Task: estimate the harmonic transition-state theory on optB88-vdW//rev-vdW-DF2 result for the reaction SiH* → H* + Si* on Rh(211) precovered with 20.6 Si per nm² (1.07 nm² cell) (remark: the same calculation in rev-vdW-DF2 missed its lab check on clean surfaces' barriers; the surface itself rearranges; the layer rearranges into a lower form than its reference; the layer has a lower arrangement that the search missed; the barrier may be too high, as the path starts above the reactants' lowest state; counts from the reactant's rearranged layer; the top may be too high, as its layer is in a higher form than the reactant's; a lower path, on which other bonds change too, may exist).
Answer: log10 of the rate constant of the forward reaction in s⁻¹ at 200 °C -0.1, log10 of the rate constant of the forward reaction in s⁻¹ at 300 °C 2.2 and log10 of the rate constant of the forward reaction in s⁻¹ at 400 °C 3.7

Q: What does harmonic transition-state theory on RPBE//rev-vdW-DF2 give for the reaction Ru(dmbd)(CO)2* → Ru(dmbd)(CO)* + CO* on Ru(0001) (dmbd: 2,3-dimethylbutadiene)?
A: The log10 of the rate constant of the forward reaction in s⁻¹ at 200 °C is 13.0, the log10 of the rate constant of the forward reaction in s⁻¹ at 300 °C is 13.1, the log10 of the rate constant of the forward reaction in s⁻¹ at 400 °C is 13.1 and the log10 of the reverse rate coefficient in s⁻¹ per surface site at 300 °C, for unit coverages of the reacting species is 11.4.

Task: estimate the harmonic transition-state theory on rev-vdW-DF2 result for the dissociation of adsorbed Mo(CH3C(O)CC(CH3)O)(acac) into Mo(acac)* and CH3C(O)CC(CH3)O* on Mo(110) (acac: acetylacetonate) (remark: this method missed its lab check on barriers; the barrier may be too low, as DFT didn't follow the whole path; the barrier may be far too high, as the path may not begin at the reactant's lowest pose; DFT didn't follow the whole path).
Answer: log10 of the rate constant of the forward reaction in s⁻¹ at 200 °C -4.2, log10 of the rate constant of the forward reaction in s⁻¹ at 300 °C -1.1, log10 of the rate constant of the forward reaction in s⁻¹ at 400 °C 1.1 and log10 of the reverse rate coefficient in s⁻¹ per surface site at 300 °C, for unit coverages of the reacting species 1.0

Task: estimate the harmonic transition-state theory on RPBE//rev-vdW-DF2 result for the reaction NiI* → Ni* + I* on Al/Ni-terminated NiAl(110).
Answer: log10 of the rate constant of the forward reaction in s⁻¹ at 200 °C 7.7, log10 of the rate constant of the forward reaction in s⁻¹ at 300 °C 8.5, log10 of the rate constant of the forward reaction in s⁻¹ at 400 °C 9.1 and log10 of the reverse rate coefficient in s⁻¹ per surface site at 300 °C, for unit coverages of the reacting species 10.6

Task: estimate the harmonic transition-state theory on rev-vdW-DF2 result for the reaction cyclo[C(CH2CH3)CH2CH2CHCH]* → EtCpH* + H* on Ir(211) (EtCpH: 1-ethylcyclopentadiene) (remark: this method missed its lab check on barriers).
Answer: log10 of the rate constant of the forward reaction in s⁻¹ at 200 °C 11.9, log10 of the rate constant of the forward reaction in s⁻¹ at 300 °C 12.0, log10 of the rate constant of the forward reaction in s⁻¹ at 400 °C 12.2 and log10 of the reverse rate coefficient in s⁻¹ per surface site at 300 °C, for unit coverages of the reacting species 4.6